Computed values

*HI → *H + *I on Mo(321), I precoverage 6.3 atoms/nm² (1.11 nm² surface supercell) was studied in r2SCAN+rVV10//rev-vdW-DF2 (remark: not checked against measurements; an adsorbed state may be short-lived), where its reaction energy (each species adsorbed separately) equals -2.04 eV. Within dielectric-dependent r2SCAN hybrid on r2SCAN geometries, Ga-site Y at a full basal ⟨a⟩ screw dislocation in GaN (gallium mononitride) (space group P63mc) (Burgers vector 1/3⟨11-20⟩, line along ⟨11-20⟩, core structure: shuffle set, in the middle of a six-membered ring, one defect per 12.7 Å of line) (remark: the same calculation in r2SCAN missed its lab check in Si) is found to have a binding energy to the dislocation (positive if they attract, charge 0) of 1.80 eV. A selenium atom occupying an oxygen lattice site (SeO) in monoclinic zirconium(IV) oxide (space group P21/c) (O site with Zr coordination number 3 and average bond distance 2.09 Å, supercell moment 1 μB for charge +3, 0 μB for charge +2) was studied in r2SCAN (remark: it has rearranged away from the named sites; one charge is never the lowest (negative U); such energies were too low in their lab check), where its vertical emission energy if radiative (electron capture at charge +3) equals 2.52 eV. a threefold-coordinated Ga atom with one dangling bond and three N neighbours, near the interface between SiO2 and the polar faces of Al0.25Ga0.75N (0.6 Å into the Al0.25Ga0.75N from interface 1, the metal face, (0001), of Al0.25Ga0.75N against SiO2, total charge 0, reaction: Ga-F + H2O → Ga-OH + HF) was studied in HSE06 (remark: one path at one site in one model; the climb out of an intermediate well exceeds this barrier; more than one step, with one saddle converged; not checked against measurements), where its reverse barrier equals 0.07 eV.